{"compound": "Sr2MnReO6", "space_group": "Fm-3m", "method": "GGA-PBE", "remark": "doubtful", "electronic density of states near the Fermi level (within about 0.2 eV) [states/eV per atom]": 0.349, "spin polarization near EF [%]": -11.90, "maximum spin magnetic moment on a single atom [Bohr magnetons]": 2.801}